First-principles data

Compound & Space group & Case & Method & Remark & Result \\
\hline
zinc-blende BP & - & Pd interstitial & r2SCAN & - & Bader charge of the Pd atom (defect charge +1) -0.15 e; Bader charge of the Pd atom (defect charge 0) -0.15 e \\
HfZrO4 & P21 & Mn on Zr's site, an ordered alloy & DD-RSH-CAM & a charge may not be stable; the carriers may be the host's own; a further charge may be stable; this method missed its lab check & lowest stable charge -3 e \\